Calculated properties

InGa2As3 in P21, Zn substituting for Ga (site 1 of 2), 1 in 8 by PBEsol+D3(BJ) (remark: doubtful: it includes the strain energy of another functional's geometry) -> substitution energy 0.92 eV
BaSrTi2O6 in P4mm, Fe substituting for Ti (site 1 of 2), 1 in 8 by PBEsol -> substitution energy 6.42 eV
NbRuAl2 in I-4m2, Cu replacing Ru (Cu_Ru), 1/8 substitution by PET-OMat-S (machine-learned potential) -> substitution energy 0.87 eV
GaAl2P2As in P3m1, Hg replacing Al (Hg_Al) (next to 3 As and 1 P), 1/8 substitution by PBE+D3 (remark: doubtful: the cell isn't fully relaxed) -> substitution energy 2.03 eV
CaB6 in Pm-3m, Hf replacing Ca (Hf_Ca), 1/8 substitution by PBEsol (remark: doubtful: it includes the strain energy of another functional's geometry) -> substitution energy 2.75 eV
fcc La in Fm-3m, Cd substituting for La, 1 in 27 by r2SCAN (remark: doubtful) -> substitution energy -0.67 eV
TaNb2C3 in P-3m1, W replacing Nb (W_Nb), 1/8 substitution by PBEsol -> substitution energy 1.59 eV
CdGeP2 in R3m, Al replacing Ge (Al_Ge), 1/7 substitution by PBEsol -> substitution energy -1.05 eV
WZ AlAs, Ge replacing Al (Ge_Al), 1/18 substitution by SevenNet-l3i5 (machine-learned potential) -> substitution energy 1.15 eV
C15 Laves phase BaRh2, La replacing Ba (La_Ba), 1/8 substitution by r2SCAN -> substitution energy -2.03 eV
Al3N2As in Cm, S substituting for As, 1 in 5 by SevenNet-l3i5 (machine-learned potential) -> substitution energy -1.24 eV
SnSSe in C2, Sb replacing Se (Sb_Se) (site 2 of 2), 1/8 substitution by PW91 (remark: doubtful: it includes the strain energy of another functional's geometry) -> substitution energy 1.58 eV
WSiC2 in P63mc, Nb substituting for W, 1 in 8 by r2SCAN -> substitution energy -0.92 eV
B1 PbTe, Hg replacing Pb (Hg_Pb), 1/16 substitution by PBEsol (remark: doubtful: it includes the strain energy of another functional's geometry) -> substitution energy 1.03 eV
Ta6GeSi in Pm-3, In replacing Si (In_Si), 1/4 substitution by r2SCAN -> substitution energy 1.29 eV
Mg2ZrO4 in Imma, La replacing Zr (La_Zr), 1/4 substitution by PET-OMat-S (machine-learned potential) -> substitution energy 3.74 eV